| compound | case | functional | remark | result |
|---|---|---|---|---|
| hydrogen interstitial defect in amorphous In-Ga-Zn oxide of metal composition In:Ga:Zn = 5:1:3 | realization no. 2 of the 168-atom cell | DD-PBE0 + transition-state theory with r2SCAN prefactors | a learned potential made the glass; the activation energy is too high, to judge by measurements | lg(D / cm² s⁻¹) at 100 °C for q = +1 -21.6 |
| hydrogen interstitial defect in a-In-Si-O, In/Si = 5/1 | realization no. 5 of the 155-atom cell | r2SCAN + transition-state theory | a learned potential made the glass; the activation energy is too high, to judge by measurements on In-Ga-Zn oxides | lg(D / cm² s⁻¹) at 100 °C for q = +1 -17.1; lg(D / cm² s⁻¹) at 200 °C for q = +1 -13.7; lg(D / cm² s⁻¹) at 300 °C for q = +1 -11.5; lg(D / cm² s⁻¹) at 400 °C for q = +1 -9.9 |
| H_i in a-Ga$_2$O$_3$ | realization no. 3 of the 180-atom cell | HISS + transition-state theory with r2SCAN prefactors | a learned potential made the glass; the activation energy is too high, to judge by measurements | log10 D (cm²/s) at 100 °C, E$_F$ at the CBM, with trapping in charge state -1 -20.1; log10 D (cm²/s) at 200 °C, E$_F$ at the CBM, with trapping in charge state -1 -16.2; log10 D (cm²/s) at 300 °C, E$_F$ at the CBM, with trapping in charge state -1 -13.7; log10 D (cm²/s) at 400 °C, E$_F$ at the CBM, with trapping in charge state -1 -11.9 |
| hydrogen interstitial defect in amorphous In-Ga-Zn oxide of metal composition In:Ga:Zn = 1:4:1 | sample average | HISS + transition-state theory with r2SCAN prefactors | a learned potential made the glass; the activation energy is too high, to judge by measurements | log10 D (cm²/s) at 100 °C, E$_F$ at the CBM, with trapping in charge state -1 -23.8; log10 D (cm²/s) at 200 °C, E$_F$ at the CBM, with trapping in charge state -1 -19.0; log10 D (cm²/s) at 300 °C, E$_F$ at the CBM, with trapping in charge state -1 -15.9 |
| hydrogen interstitial defect in amorphous In-Ga-Zn oxide of metal composition In:Ga:Zn = 2:1:2 | sample average | DD-PBE0 + transition-state theory with r2SCAN prefactors | a learned potential made the glass; the activation energy is too high, to judge by measurements | lg(D / cm² s⁻¹) at 100 °C for q = +1 -18.2 |
| hydrogen interstitial defect in a-Ga-Zn-O, Ga/Zn = 1/1 | realization no. 8 of the 162-atom cell | HSE06 (relaxed in HSE06) + transition-state theory with r2SCAN prefactors | a learned potential made the glass; the activation energy is too high, to judge by measurements | lg(D / cm² s⁻¹) at 100 °C for q = +1 -15.6 |
| hydrogen interstitial defect in amorphous In-Ga-Zn oxide of metal composition In:Ga:Zn = 1:1:4 | sample average | HSE06 (relaxed in HSE06) + transition-state theory with r2SCAN prefactors | a learned potential made the glass; the activation energy is too high, to judge by measurements | lg(D / cm² s⁻¹) at 100 °C for q = +1 -16.4; lg(D / cm² s⁻¹) at 200 °C for q = +1 -13.2 |
| interstitial H in amorphous SnO2 | 156-atom sample no. 6 | HSE06 (relaxed in HSE06) + transition-state theory with r2SCAN prefactors | a learned potential made the glass; the activation energy is too high, to judge by measurements on In-Ga-Zn oxides | lg(D / cm² s⁻¹) at 100 °C for q = +1 -19.5; lg(D / cm² s⁻¹) at 200 °C for q = +1 -15.8; lg(D / cm² s⁻¹) at 300 °C for q = +1 -13.4; lg(D / cm² s⁻¹) at 400 °C for q = +1 -11.7 |
| hydrogen interstitial defect in amorphous In-Ga-Zn oxide of metal composition In:Ga:Zn = 5:1:6 | realization no. 7 of the 162-atom cell | DD-PBE0 + transition-state theory with r2SCAN prefactors | a learned potential made the glass; the activation energy is too high, to judge by measurements | log10 D (cm²/s) at 200 °C, E$_F$ at the CBM, with trapping in charge state -1 -13.1 |
| hydrogen interstitial defect in amorphous In-Ga-Zn oxide of metal composition In:Ga:Zn = 1:2:1 | realization no. 5 of the 171-atom cell | DD-PBE0 + transition-state theory with r2SCAN prefactors | a learned potential made the glass; the activation energy is too high, to judge by measurements; the highest saddle's energy is only estimated | log10 D (cm²/s) at 100 °C, E$_F$ at the CBM, with trapping in charge state -1 -26.4; log10 D (cm²/s) at 200 °C, E$_F$ at the CBM, with trapping in charge state -1 -20.9; log10 D (cm²/s) at 300 °C, E$_F$ at the CBM, with trapping in charge state -1 -17.3; log10 D (cm²/s) at 400 °C, E$_F$ at the CBM, with trapping in charge state -1 -14.8 |
| hydrogen interstitial defect in a-In-Zn-O, In/Zn = 2/1 | sample average | DD-PBE0 + transition-state theory with r2SCAN prefactors | a learned potential made the glass; the activation energy is too high, to judge by measurements | lg(D / cm² s⁻¹) at 100 °C for q = +1 -18.2; lg(D / cm² s⁻¹) at 200 °C for q = +1 -14.6; lg(D / cm² s⁻¹) at 300 °C for q = +1 -12.3 |
| H interstitial defect in amorphous InGaZnO$_4$, cooling rate = 270 K/ps | realization no. 8 of the 168-atom cell | HISS + transition-state theory with r2SCAN prefactors | a learned potential made the glass; the activation energy is too high, to judge by measurements | log10 D (cm²/s) at 100 °C, E$_F$ at the CBM, with trapping in charge state -1 -15.5; log10 D (cm²/s) at 200 °C, E$_F$ at the CBM, with trapping in charge state -1 -12.7; log10 D (cm²/s) at 300 °C, E$_F$ at the CBM, with trapping in charge state -1 -10.9; log10 D (cm²/s) at 400 °C, E$_F$ at the CBM, with trapping in charge state -1 -9.6 |
| interstitial H in amorphous In-Ga-Zn oxide (In:Ga:Zn = 3:1:1) | 168-atom sample no. 7 | DD-PBE0 + transition-state theory with r2SCAN prefactors | a learned potential made the glass; the activation energy is too high, to judge by measurements | lg(D / cm² s⁻¹) at 100 °C for q = +1 -17.4; lg(D / cm² s⁻¹) at 200 °C for q = +1 -14.0; lg(D / cm² s⁻¹) at 300 °C for q = +1 -11.7; lg(D / cm² s⁻¹) at 400 °C for q = +1 -10.1 |
| V_O in amorphous Ga-Zn-O (Ga:Zn = 1:5 at. ratio) | realization no. 1 of the 150-atom cell | HSE06 (relaxed in HSE06) + transition-state theory with r2SCAN prefactors | a learned potential made the glass; not checked against measurements | lg(D / cm² s⁻¹) at 100 °C for q = +2 -20.8; lg(D / cm² s⁻¹) at 200 °C for q = +2 -16.7; lg(D / cm² s⁻¹) at 300 °C for q = +2 -14.0; lg(D / cm² s⁻¹) at 400 °C for q = +2 -12.2 |
| an O vacancy in amorphous In-Zn oxide (In:Zn = 1:3) | mean over samples | HSE06 + transition-state theory with r2SCAN prefactors | a learned potential made the glass; not checked against measurements | lg(D / cm² s⁻¹) at 100 °C for q = +2 -19.5; lg(D / cm² s⁻¹) at 200 °C for q = +2 -15.6; lg(D / cm² s⁻¹) at 300 °C for q = +2 -13.1; lg(D / cm² s⁻¹) at 400 °C for q = +2 -11.4 |
| hydrogen interstitial defect in a-Ga-Zn-O, Ga/Zn = 2/1 | realization no. 8 of the 168-atom cell | HSE06 (relaxed in HSE06) + transition-state theory with r2SCAN prefactors | a learned potential made the glass; the activation energy is too high, to judge by measurements | log10 D (cm²/s) at 200 °C, E$_F$ at the CBM, with trapping in charge state -1 -14.3; log10 D (cm²/s) at 300 °C, E$_F$ at the CBM, with trapping in charge state -1 -12.1; log10 D (cm²/s) at 400 °C, E$_F$ at the CBM, with trapping in charge state -1 -10.5 |
| interstitial H in amorphous In2O3 (in cells of 150 atoms) | mean over samples | HSE06 + transition-state theory with r2SCAN prefactors | a learned potential made the glass; the activation energy is too high, to judge by measurements on In-Ga-Zn oxides | log10 D (cm²/s) at 100 °C, E$_F$ at the CBM, with trapping in charge state -1 -18.5; log10 D (cm²/s) at 200 °C, E$_F$ at the CBM, with trapping in charge state -1 -14.8; log10 D (cm²/s) at 300 °C, E$_F$ at the CBM, with trapping in charge state -1 -12.5; log10 D (cm²/s) at 400 °C, E$_F$ at the CBM, with trapping in charge state -1 -10.8 |